RuCl2(CO)3* → RuCl(CO)3* + Cl* on Ru(0001) precovered with 15.7 Zn/nm², 1.02 nm² cell | rev-vdW-DF2 (remark: this method missed its lab check on clean surfaces' barriers) | ETS − E(gas-phase reactant): -2.09 eV | change in apparent activation energy relative to the clean surface, both measured from the gas phase: 2.71 eV
decomposition of surface-bound (CH3)2NNH2 to surface-bound CH3N(CH2)NH2 and H on Rh(111) with 3.0 coadsorbed CH2CHCH2 per nm², 1.01 nm² cell | optB88-vdW//rev-vdW-DF2 (remark: the same calculation in rev-vdW-DF2 missed its lab check on clean surfaces' barriers; the barrier may be too high, as the path starts above the reactants' lowest state; the layer rearranges into a higher form than its reference, and a lower one may exist; any barrier to entering the layer is left out) | ETS − E(gas-phase reactant): 0.11 eV
dissociation of adsorbed IrF6 into adsorbed IrF5 and F on CH3-precovered Al/Ir-terminated IrAl(110) (6.8 CH3/nm²), 1.02 nm² cell | r2SCAN+rVV10//rev-vdW-DF2 (remark: the same calculation in rev-vdW-DF2 missed its lab check on clean surfaces' barriers; the saddle has no imaginary mode on a rigid slab; any barrier to entering the layer is left out) | ETS − E(gas-phase reactant): -4.24 eV
reaction AlH3(N(CH3)3)* → AlH2(N(CH3)3)* + H* on Al-terminated RuAl(100) precovered with 5.6 Cl per nm², 1.07 nm² cell | rev-vdW-DF2 (remark: this method missed its lab check on clean surfaces' barriers; the search may have missed a lower arrangement of the layer; any barrier to entering the layer is left out) | ETS − E(gas-phase reactant): -2.57 eV
the reaction Rh(CH2CHCH2)(CO)2* → Rh(CH2CCH2)(CO)2* + H* on Si-terminated MnP-type RhSi(011) (axes b < a < c) precovered with 7.6 I per nm², 1.58 nm² cell | RPBE//rev-vdW-DF2 | ETS − E(gas-phase reactant): 3.59 eV
Al(CH3)2Cl_ad → Al(CH3)Cl_ad + CH3_ad on F-precovered Al3Ti(110) (Al-term., 15.0 F_ad/nm²), 1.4 nm² cell | r2SCAN+rVV10//rev-vdW-DF2 (remark: the same calculation in rev-vdW-DF2 missed its lab check on clean surfaces' barriers; the layer has a lower arrangement that the search missed; the barrier may be too high, as the path starts above the reactants' lowest state; the surface itself rearranges; the layer rearranges into a higher form than its reference, and a lower one may exist; may include a further rebuilding of the surface) | ETS − E(gas-phase reactant): 0.27 eV
decomposition of Co(CO)3(NO)* to Co(CO)2(NO)* + CO* on CH3-covered Al/Co-terminated CoAl(110) at 4.4 CH3/nm², 0.91 nm² cell | RPBE//rev-vdW-DF2 (remark: the saddle has no imaginary mode on a rigid slab; the layer rearranges into a higher form than its reference, and a lower one may exist; further bonds break past the saddle; the top lies below the separated reactants or products) | ETS − E(gas-phase reactant): -0.45 eV | change in apparent activation energy relative to the clean surface, both measured from the gas phase: 0.65 eV
the reaction W(CH3)6* → W(CH2)(CH3)5* + H* on Si-terminated tetragonal WSi2(112) precovered with 18.5 W per nm², 1.24 nm² cell | r2SCAN+rVV10//rev-vdW-DF2 (remark: the same calculation in rev-vdW-DF2 missed its lab check on clean surfaces' barriers; the layer is metastable; only an estimate, as no saddle converged; further bonds break past the saddle) | ETS − E(gas-phase reactant): -5.35 eV
dissociation of adsorbed Ni(CH2CHCH2)2 into adsorbed Ni(CH2CHCH2) and CH2CHCH2 on the Ni/Si-terminated NiSi(111) surface bearing 5.2 I atoms per nm², 1.16 nm² cell | optB88-vdW//rev-vdW-DF2 (remark: the same calculation in rev-vdW-DF2 missed its lab check on clean surfaces' barriers; the saddle has no imaginary mode on a rigid slab; the surface itself rearranges) | ETS − E(gas-phase reactant): -0.65 eV | change in apparent activation energy relative to the clean surface, both measured from the gas phase: 1.93 eV
decomposition of surface-bound HCOOH to surface-bound HCOO and H on Mo(321) with 1.2 coadsorbed C6H6 per nm², 1.67 nm² cell | optB88-vdW//rev-vdW-DF2 (remark: the same calculation in rev-vdW-DF2 missed its lab check on clean surfaces' barriers; any barrier to entering the layer is left out) | ETS − E(gas-phase reactant): -1.31 eV
MoO2Cl2* → MoO2Cl* + Cl* on Si-terminated Mo3Si(110) with 7.4 Cl nm⁻² preadsorbed, 1.35 nm² cell | rev-vdW-DF2 (remark: this method missed its lab check on clean surfaces' barriers; the barrier may be too high, as the path starts above the reactants' lowest state; the layer rearranges into a higher form than its reference, and a lower one may exist; the saddle is mainly another motion than the bond's breaking) | ETS − E(gas-phase reactant): 0.55 eV | change in apparent activation energy relative to the clean surface, both measured from the gas phase: 3.22 eV
reaction Co(tmeda)Cl2* → Co(CH3N(CH2)CH2CH2N(CH3)CH3)Cl2* + H* on Si-terminated CoSi2(111) precovered with 8.1 H per nm², 1.49 nm² cell, tmeda: tetramethylethylenediamine | r2SCAN+rVV10//rev-vdW-DF2 (remark: the same calculation in rev-vdW-DF2 missed its lab check on clean surfaces' barriers; the layer has a lower arrangement that the search missed; the barrier may be far too high, as the path may not begin at the reactant's lowest pose) | ETS − E(gas-phase reactant): 0.90 eV
decomposition of adsorbed cyclic CH2CHCHCH2CHCHCHCH into adsorbed cyclic CCH2CHCHCHCHCH2CH plus adsorbed H on θ-CuAl2(101) with Al/Cu termination | r2SCAN+rVV10//rev-vdW-DF2 (remark: the same calculation in rev-vdW-DF2 missed its lab check) | ETS − E(gas-phase reactant): -0.16 eV
the reaction Si2H6* → SiH3SiH2* + H* on Ir(111) precovered with 2.5 Me-amd per nm², 1.61 nm² cell, Me-amd: N,N'-dimethylacetamidinate | optB88-vdW//rev-vdW-DF2 (remark: the same calculation in rev-vdW-DF2 missed its lab check on clean surfaces' barriers; the saddle is mainly another motion than the bond's breaking; further bonds break past the saddle) | ETS − E(gas-phase reactant): -0.26 eV
the reaction Co(iPr-amd)2* → Co(iPr-amd)* + iPr-amd* on Co/Si-terminated CoSi(100) precovered with 1.9 N(CH3)2 per nm², 1.56 nm² cell, iPr-amd: N,N'-diisopropylacetamidinate | RPBE//rev-vdW-DF2 (remark: the barrier may be far too high, as the path may not begin at the reactant's lowest pose; the surface itself rearranges; the layer rearranges into a higher form than its reference, and a lower one may exist; only an estimate, as no saddle converged; may be bound too weakly, as this method favours another spin) | ETS − E(gas-phase reactant): 4.77 eV
the reaction Ni(tmeda)Cl2* → Ni(tmeda)Cl* + Cl* on Al/Ni-terminated NiAl(110) precovered with 7.3 CH3 per nm², 1.64 nm² cell, tmeda: tetramethylethylenediamine | rev-vdW-DF2 (remark: this method missed its lab check on clean surfaces' barriers; any barrier to entering the layer is left out; only an estimate, as no saddle converged) | ETS − E(gas-phase reactant): -0.51 eV
bond cleavage in Si3H8* giving SiH3SiH2SiH2* + H* on Si-terminated C54-TiSi2(111) after preadsorption of 8.8 Br atoms nm⁻², 1.36 nm² cell | optB88-vdW//rev-vdW-DF2 (remark: the same calculation in rev-vdW-DF2 missed its lab check on clean surfaces' barriers; the layer has a lower arrangement that the search missed; the surface itself rearranges; counts from the reactant's rearranged layer; the top may be too high, as its layer is in a higher form than the reactant's; the search may have missed a lower arrangement of the layer; may include a further rebuilding of the surface; the layer is metastable) | ETS − E(gas-phase reactant): 1.88 eV
reaction Ni(CH2CHCH2)(Cp)* → Ni(cyclo[CCHCHCHCH])(CH2CHCH2)* + H* on Ni-terminated δ-Ni2Si(100) (axes b < a < c) precovered with 1.9 CH2CHCH2 per nm², 1.05 nm² cell | RPBE//rev-vdW-DF2 (remark: the barrier may be too high, as the path starts above the reactants' lowest state) | ETS − E(gas-phase reactant): 1.48 eV
elementary step NbCl5* → NbCl4* + Cl* on NbSi2(10-12) (Si termination) with CH3 pre-adsorbed at 6.5 per nm², 1.53 nm² cell | r2SCAN+rVV10//rev-vdW-DF2 (remark: the same calculation in rev-vdW-DF2 missed its lab check on clean surfaces' barriers; the surface itself rearranges; the layer rearranges into a higher form than its reference, and a lower one may exist; may include a further rebuilding of the surface; getting through the layer probably has a higher barrier) | ETS − E(gas-phase reactant): 0.06 eV
elementary reaction cyclo[C(CH3)CH2CH2CH2CH]_ads → cyclo[C(CH3)CH2CH2CHCH]_ads + H_ads over Al-terminated D023-type ZrAl3(110) | RPBE//rev-vdW-DF2 | ETS − E(gas-phase reactant): 1.28 eV
Al(CH3)2Cl* → Al(CH3)2* + Cl* on Br-precovered, Al-terminated Al3Ta(110) (7.2 Br/nm²), 1.4 nm² cell | RPBE//rev-vdW-DF2 (remark: the layer has a lower arrangement that the search missed; the surface itself rearranges; counts from the reactant's rearranged layer; may include a further rebuilding of the surface; any barrier to entering the layer is left out) | ETS − E(gas-phase reactant): 0.90 eV
SiBr2(CH3)2* → SiBr2CH3* + CH3* on W(110) | RPBE//rev-vdW-DF2 (remark: the path may rise further; only an estimate, as no saddle converged; further bonds break past the saddle) | ETS − E(gas-phase reactant): 0.93 eV
bond cleavage in CO2* forming CO* + O* on Si-terminated tetragonal MoSi2(112) after preadsorption of 7.3 O atoms nm⁻², 1.24 nm² cell | RPBE//rev-vdW-DF2 (remark: the layer has a lower arrangement that the search missed; the surface itself rearranges; counts from the reactant's rearranged layer; the top may be too high, as its layer is in a higher form than the reactant's; may include a further rebuilding of the surface; any barrier to entering the layer is left out; only an estimate, as no saddle converged) | ETS − E(gas-phase reactant): 1.17 eV